[rev-vdW-DF2] AlClI3 adsorbed on Al-terminated NiAl(100) (remark: an adsorbate has partly split; some starts fell apart, so it may be short-lived): shortest bond from adsorbate Al to surface Al = 2.50 Å, shortest bond from adsorbate Cl to surface Al = 2.32 Å, shortest bond from adsorbate I to surface Al = 2.67 Å, Al-Cl bond length within the adsorbate = 2.52 Å, longest Al-I bond length within the adsorbate = 3.16 Å
[r2SCAN+rVV10 on rescaled r2SCAN geometries] CoSi2 (space group Fm-3m), P trapped at a vacancy of Si, P next to 4 Co and 6 Si, including the vacancy's formation, P taken from PH3 with release of H2, removed Si referred to the pure element (remark: not checked against measurements): solution energy (without zero-point energy) = -0.15 eV, solution energy (with zero-point energy from r2SCAN) = -0.33 eV
[harmonic transition-state theory on r2SCAN+rVV10//rev-vdW-DF2] reaction Al(N(CH3)2)(C2H5)2* → Al(N(CH3)2)(C2H5)* + C2H5* on Al-terminated D023-ZrAl3(110) (remark: the same calculation in rev-vdW-DF2 missed its lab check on barriers): log10 of the forward rate constant in s⁻¹ (200 °C) = 11.0, log10 of the forward rate constant in s⁻¹ (300 °C) = 11.5, log10 of the forward rate constant in s⁻¹ (400 °C) = 11.8, log10 of the backward rate constant in s⁻¹ (300 °C, per site at unit coverages) = 9.5, log10 of the reaction probability per collision from the gas (300 °C) = 0.0
[r²SCAN] amorphous In-Ga-O with In:Ga = 1:2, In atom (bonded to 6 O; 2.95 Å from the defect) at interstitial H (charge +1; as a hydroxyl; nearest metals Ga at 2.4 Å, In at 2.6 Å, In at 2.7 Å, In at 2.9 Å and Ga at 3.1 Å) (remark: such values missed their lab check, which had only other elements; a learned potential made the glass; the sign means little, as η is near 1): quadrupole coupling C_Q of ¹¹⁵In = 148 MHz, field-gradient asymmetry η = 0.99
[optB88-vdW//rev-vdW-DF2] the reaction RhCl(PF3)2* + B* → Rh(PF3)2* + BCl* on Rh(211) precovered with 11.2 B per nm², 1.78 nm² cell (remark: the same calculation in rev-vdW-DF2 missed its lab check on clean surfaces' barriers; the clean surface was searched harder than the layer; the clean surface's cell may differ in width): energy of the transition state less that on the clean surface, both relative to the gas = 0.40 eV
[r²SCAN] oxygen vacancy with an added fluorine atom near the interface of orthorhombic Hf0.5Zr0.5O2(100) deposited on amorphous Al2O3, within non-crystalline Al2O3, 0.0 Å from interface no. 1 (remark: one site in one model; not checked against measurements): binding energy (positive if bound) relative to interstitial F 6.0 Å into the orthorhombic Hf0.5Zr0.5O2 (Fermi level at the CBM of orthorhombic Hf0.5Zr0.5O2) = 1.30 eV
[LAK on r2SCAN geometries] In-Ga-Zn oxide (amorphous, 4:1:1 metal atomic ratio), O atom (neighbours Ga at 1.83 Å (which has 3 O), In at 2.16 Å (5 O), In at 2.20 Å (6 O); 4.43 Å from the defect) at an O vacancy holding one H (charge 0; as H on metal; the missing O was bonded to 3 In; nearest metals In at 1.9 Å, In at 2.3 Å, In at 2.8 Å, In at 3.1 Å and Ga at 3.1 Å) (remark: a learned potential made the glass; the structure isn't a minimum in HSE06; this form is never the stable one in HSE06): net s spin on the atom (in its PAW sphere) = 0.006 electrons, net p spin on the atom (in its PAW sphere) = 0.081 electrons
[r2SCAN+rVV10] (100) surface of Si0.5Ge0.5 in the 2×1 reconstruction with one H at each end of every dimer, etch step (*Ge)2(*SiH)Ge• + HCl(g) → (*Ge)2(*SiH)GeCl + H(g) (the dangling bond taking Cl from HCl), simulation cell of 1.22 nm² (remark: one random arrangement of the alloy): Ge-Cl distance at the transition state (a bond that the reaction forms) = 2.27 Å, Cl-H distance at the transition state (a bond that the reaction breaks) = 1.88 Å, lower bound on the transition state's imaginary frequency = 483 cm-1
[BEEF-vdW on rescaled rev-vdW-DF2 geometries] Zr_Mo defect 2.5 Å below the Mo(111) surface (remark: the same calculation in rev-vdW-DF2 missed its lab check on pure metals): substitution energy (Zr taken from solid Zr, Mo returned to solid Mo) = 0.19 eV, segregation energy (from the like site 5.2 Å deep, negative if this site is favored) = 0.12 eV
[LAK on r2SCAN geometries] amorphous Ga-Zn-O with Ga:Zn = 1:1, O atom (bonded to 2 Ga and 2 Zn; 3.12 Å from the defect) at interstitial H (charge -1; as H on metal; nearest metals Zn at 1.6 Å, Zn at 2.2 Å, Zn at 2.4 Å, Zn at 2.8 Å and Ga at 2.8 Å) (remark: such values missed their lab check; a learned potential made the glass; usually not the lowest form at this charge; includes a lasting rearrangement of the glass): quadrupole coupling C_Q of ¹⁷O = -3.36 MHz
[rev-vdW-DF2] (111) face of bare aluminum, ordered monolayer of the sulfonic acid C12H26O3S (R-SO3H → RSO3* + ½ H2, R = dodecyl), Γ = 4.84 molecules nm⁻², 1/cell (remark: not checked against measurements; a thicker slab binds a little more weakly): reaction energy per molecule (from the uncoated surface and the gas, negative if favourable) = -2.92 eV, reaction energy per area (from the uncoated surface and the gas, negative if favourable) = -14.1 eV/nm²
[r2SCAN with HSE06 band edges] B-Nb2O5 (space group C2/c), K on Nb's site: highest stable charge = 4 e, lowest stable charge = -4 e
[harmonic transition-state theory on RPBE//rev-vdW-DF2] reaction IrCp(CO)2* → Ir(CO)2* + (Cp)* on Ir(111) precovered with 5.6 CO per nm², in-plane cell area 1.61 nm² (remark: an adsorbate's ring lies on the surface, and has nearly left its metal; may be too fast, as any rise to the separated fragments isn't counted; the reactant is unbound in this method, so this means little): log10 of the forward rate constant in s⁻¹ (200 °C) = 6.6, log10 of the forward rate constant in s⁻¹ (300 °C) = 7.7, log10 of the forward rate constant in s⁻¹ (400 °C) = 8.5
[r2SCAN+rVV10] β-Si3N4(0001) with 6.0 NH2 and 6.0 NH per nm², gain peak (mostly the C-C stretch of CH bonded to two C) in the infrared difference spectrum (after less before, reacting groups only, field normal to the surface, 20 cm-1 line width) of the step N-H* + SiPh(OMe)3 → N-SiPh(OMe)2* + MeOH, 1.5 nm² cell (remark: not checked against measurements; the product may have lower forms): infrared intensity gained (per cell, as that of one line of the same height) = 4.6 km/mol
[r²SCAN] In-Ga-Zn oxide (amorphous, 1:3:6 metal atomic ratio), O atom (bonded to 2 Ga and 2 Zn; to 1 Ga and 2 Zn without the defect; 2.64 Å from the defect) at interstitial H (charge -1; as H on metal; nearest metals Zn at 1.6 Å, Zn at 1.8 Å, Ga at 2.5 Å, Zn at 3.1 Å and Zn at 3.3 Å) (remark: such values missed their lab check; a learned potential made the glass; usually not the lowest form at this charge): quadrupole coupling C_Q of ¹⁷O = -2.24 MHz, field-gradient asymmetry η = 0.54
[harmonic transition-state theory on rev-vdW-DF2] reaction SiHN(CH3)2* → N(CH3)2* + SiH* on Mo/Si-terminated tetragonal MoSi2(110) (remark: this method missed its lab check on barriers): log10 of the forward rate constant in s⁻¹ (200 °C) = 7.3, log10 of the forward rate constant in s⁻¹ (300 °C) = 8.4, log10 of the forward rate constant in s⁻¹ (400 °C) = 9.2, log10 of the backward rate constant in s⁻¹ (300 °C, per site at unit coverages) = 7.3
[ωB97M-V/SMD//B3LYP-D4] the second transition state in the aqueous cleavage of the Ge-O bond of Ge(OH)3-OGe(OH)3 (a cluster model of GeO2) by acid hydrolysis with H3O⁺, 6 further explicit waters, etchant at 1 mol/L, associative path; at this point: H transfer: Ge-O Wiberg bond order (bond to the leaving group) = 0.52, intrinsic atomic orbital charge on the central Ge = 1.75 e, intrinsic atomic orbital charge on the leaving O = -0.85 e
[r2SCAN+rVV10//rev-vdW-DF2] Si2Cl6 adsorbed on the (131) surface of C54-phase TiSi2 with mixed Si/Ti termination (lattice parameters a < b < c) (remark: the same calculation in rev-vdW-DF2 missed its lab check on binding energies): harmonic free energy of adsorption at 10 Pa (200 °C) = 0.11 eV, harmonic free energy of adsorption at 10 Pa (300 °C) = 0.37 eV, harmonic free energy of adsorption at 10 Pa (400 °C) = 0.63 eV
[r2SCAN+rVV10] half-OH, half-H terminated Ge(100)-(2×1) surface (one of each per dimer, every OH on the same side of the row) with F in place of 1.6 OH per nm², surface area of 1.28 nm² per cell (remark: from a provisional projection): mean ICOHP of the intact back bonds to Ge before the modification (surface Ge bonded to 1 F of the added atoms) = -5.08 eV, mean ICOHP of the intact back bonds to Ge after the modification (surface Ge bonded to 1 F of the added atoms) = -5.14 eV
[r²SCAN] amorphous In-Zn-O with In:Zn = 1:2, O atom (bonded to 1 In and 3 Zn at 1.97 to 2.44 Å), defect-free quenched configuration #3 (remark: such values missed their lab check; a learned potential made the glass): quadrupole coupling C_Q of ¹⁷O = 2.68 MHz, field-gradient asymmetry η = 0.49
[r2SCAN ΔSCF on r2SCAN+rVV10 geometries] clean (111) surface of palladium, surface Pd atom (bonded to 9 Pd, and to C of the adsorbate; 0.1 Å above the adsorbate-free surface's top heavy atom) beside intact adsorbed acetylacetone (enol), θ = 0.95 nm⁻² (remark: its lab check passed, but had no case like this): core-level Pd 3d5/2 binding energy (from the Fermi level, calibrated to one measured line) = 335.49 eV, core-level Pd 3d5/2 binding-energy shift (relative to the substrate's own line) = 0.40 eV, initial-state part of the Pd 3d5/2 shift (relative to the substrate's own line) = -0.08 eV, final-state (screening) part of the Pd 3d5/2 shift (relative to the substrate's own line) = 0.48 eV
[PBEsol on HSE06 geometries] 3C-GaP, Tc on Ga's site, charge -1, spin 1/2, about C3v symmetry, nucleus: Tc with 4 P at 2.29 to 2.33 Å, part of the defect and with the most spin (remark: transition-metal guests' couplings missed their lab check; the orbital term is left out, and may be large): isotropic ⁹⁹Tc hyperfine coupling a = -42.5 MHz, axial ⁹⁹Tc hyperfine coupling b (A∥ = a + 2b) = 91.4 MHz
[r2SCAN + T-matrix] cubic diamond (C), Nb on a lattice site (NbC), relaxed off-site Nb configuration, +1 charge state (remark: not checked against measurements): lowest resonant phonon-scattering frequency (sharp or broad, from the scattering phase shifts) = 7.0 THz
[PBEsol on HSE06 geometries] wurtzite AlN (space group P63mc), Ca on Al's site, charge 0, spin 1/2, about Cs symmetry, nucleus: Al with 4 N at 1.86 to 1.90 Å, 1.9 Å from the atom with the most spin, mean of 2 alike: quadrupole coupling eQVzz/h of ²⁷Al = 4.83 MHz, net spin on the atom (in its Voronoi cell) = -0.002 electrons